Simulation summary

Compound  Symmetry  Method  Surface energy [J/m2]
Cu₃GePd₄(103) surface  No. 139  r2SCAN  1.6
Fe₄Tc(012) surface  No. 69  r2SCAN  2.6